Simulation summary

With r2SCAN shifted to the HSE06 gap, we obtain for MnTiS$_3$ (R-3, No. 148) a static index of refraction (electronic only) of 3.71, an optical dielectric constant of 13.7, an optical constant n at 589 nm of 4.52, an optical birefringence (λ → ∞) of 0.142, a Δn(589 nm) of 0.216 and an energy at which direct absorption first reaches 1 per micrometre of 1.54 eV.
Calculations on Fr$_2$AgGa$_3$F$_{12}$ (R-3m, No. 166) with r2SCAN shifted to the HSE06 gap yield a static index of refraction (electronic only) of 1.51, an optical dielectric constant of 2.28, an optical constant n at 589 nm of 1.52, an optical birefringence (λ → ∞) of 0.009, a Δn(589 nm) of 0.009 and an Abbe number of 83.
Calculations on lead disulfide (Pnnm, No. 58) with r2SCAN+rVV10 shifted to the HSE06 gap yield a static index of refraction (electronic only) of 2.95, an optical dielectric constant of 8.69, an optical constant n at 589 nm of 2.92, an optical birefringence (λ → ∞) of 0.582, a Δn(589 nm) of 0.466 and an energy at which direct absorption first reaches 1 per micrometre of 1.62 eV.
Calculations on K$_3$InPa$_2$Te$_6$ (C2/m, No. 12) with r2SCAN+rVV10 shifted to the HSE06 gap yield a static index of refraction (electronic only) of 2.72, an optical dielectric constant of 7.40, an optical constant n at 589 nm of 2.86, an optical birefringence (λ → ∞) of 0.521, a Δn(589 nm) of 0.471 and an energy at which direct absorption first reaches 1 per micrometre of 1.19 eV.
Calculations on Ra$_3$Cu$_2$H$_8$ (R-3m, No. 166) with r2SCAN shifted to the HSE06 gap yield a static index of refraction (electronic only) of 2.24, an optical dielectric constant of 5.01, an optical constant n at 589 nm of 2.40, an optical birefringence (λ → ∞) of 0.007, a Δn(589 nm) of 0.014 and an Abbe number of 9.1.
With r2SCAN+rVV10 shifted to the HSE06 gap, we obtain for UBa3KS6 (R-3c) a static index of refraction (electronic only) of 2.20, an optical dielectric constant of 4.85, an optical constant n at 589 nm of 2.32, an optical birefringence (λ → ∞) of 0.040, a Δn(589 nm) of 0.049 and an energy at which direct absorption first reaches 1 per micrometre of 3.22 eV.
With r2SCAN shifted to the HSE06 gap, we obtain for SrGa$_2$Ge$_2$O$_8$ (P2$_1$/c, No. 14) a static index of refraction (electronic only) of 1.67, an optical dielectric constant of 2.78, an optical constant n at 589 nm of 1.69, an optical birefringence (λ → ∞) of 0.012, a Δn(589 nm) of 0.012 and an Abbe number of 50.
Calculations on C$_6$H$_{18}$F$_4$O$_2$P$_2$Si (P2$_1$/c, No. 14) with r2SCAN+rVV10 shifted to the HSE06 gap yield a static index of refraction (electronic only) of 1.54, an optical dielectric constant of 2.36, an optical constant n at 589 nm of 1.55, an optical birefringence (λ → ∞) of 0.007, a Δn(589 nm) of 0.007 and an Abbe number of 76.